Calculated properties

Task: estimate the r²SCAN+SOC result for Mg4LaSi3 (space group P4/mmm) (on the lattice of Mg4LaGa3).
Answer: electronic DOS in a window of about ±0.2 eV centered on the Fermi energy 0.325 states/eV per atom

Task: estimate the rVV10 result for TaMo₅ (space group Cmmm) (at 15 GPa).
Answer: calculated bandgap 0.00 eV

Q: What does HSE06 give for Mg₃ZnO₄ (space group Cmmm) (at 6 GPa)?
A: The calculated direct band gap is 5.618 eV.

Q: What does HSE06 give for GaAlSb₂ (space group I4̄2d)?
A: The calculated bandgap is 1.40 eV.